Calculated properties

At the DFT-PBEsol level, CaTiB4 (calcium titanium boride) (P6/mmm) shows an elastic constant C33 of 359.5 GPa, an elastic constant C44 of 147.8 GPa, a Drude plasma energy (mean over directions) of 4.488 eV, a Drude plasma energy (in the basal plane) of 4.882 eV, a Drude plasma energy (along c) of 3.572 eV and a resistivity times mean free path, ρλ (mean over directions) of 12.24 10⁻¹⁶ Ω m².
At the DFT-HSE06 level, Y2HfN3 (yttrium hafnium nitride) (P-3m1) shows an elastic constant C33 of 408.3 GPa, an elastic constant C44 of 159.8 GPa, a Poisson's ratio (Hill average) of 0.202, a longitudinal speed of sound in a polycrystal of 7.055 km/s, a transverse speed of sound in a polycrystal of 4.310 km/s and an elastic Debye temperature of 597.7 K.
At the DFT-PBEsol level, the Ir-Rh compound Ir7Rh2 (P-31m) shows an elastic constant C33 of 730.1 GPa, an elastic constant C44 of 207.5 GPa, a Poisson's ratio (Hill average) of 0.241, a longitudinal speed of sound in a polycrystal of 5.729 km/s, a transverse speed of sound in a polycrystal of 3.346 km/s and an elastic Debye temperature of 459.2 K.
According to DFT-PBEsol, the Ti-Ni-Ga compound Ti3Ni2Ga (P4/mmm) has an elastic constant C33 of 207.9 GPa, an elastic constant C44 of 62.56 GPa, a Drude plasma energy (mean over directions) of 4.031 eV, a Drude plasma energy (in the basal plane) of 4.273 eV, a Drude plasma energy (along c) of 3.497 eV and a resistivity times mean free path, ρλ (mean over directions) of 9.388 10⁻¹⁶ Ω m².
According to DFT-PBEsol, InGa2Al2N5 (indium gallium aluminum nitride) (I-4m2) has an elastic constant C33 of 246.4 GPa, an elastic constant C44 of 129.8 GPa, a Poisson's ratio (Hill average) of 0.280, a Vickers hardness (empirical estimate) of 14.06 GPa, a longitudinal speed of sound in a polycrystal of 7.549 km/s and a transverse speed of sound in a polycrystal of 4.172 km/s.
According to DFT-PBEsol, Mg3Pb4S7 (magnesium lead sulfide) (R-3m) has an elastic constant C33 of 113.7 GPa, an elastic constant C44 of 48.79 GPa, a Poisson's ratio (Hill average) of 0.276, a longitudinal speed of sound in a polycrystal of 4.287 km/s, a transverse speed of sound in a polycrystal of 2.385 km/s and an elastic Debye temperature of 281.8 K.
According to DFT-PBEsol, Ga3AlN3P (P3m1) has an elastic constant C33 of 297.9 GPa, an elastic constant C44 of 66.20 GPa, a Poisson's ratio (Hill average) of 0.271, a Vickers hardness (empirical estimate) of 11.95 GPa, a longitudinal speed of sound in a polycrystal of 7.148 km/s and a transverse speed of sound in a polycrystal of 4.008 km/s.
At the DFT-PBEsol level, SnSi5C6 (P3m1) shows an elastic constant C33 of 502.4 GPa, an elastic constant C44 of 127.9 GPa, a Poisson's ratio (Hill average) of 0.192, a Vickers hardness (empirical estimate) of 23.61 GPa, a longitudinal speed of sound in a polycrystal of 10.02 km/s and a transverse speed of sound in a polycrystal of 6.187 km/s.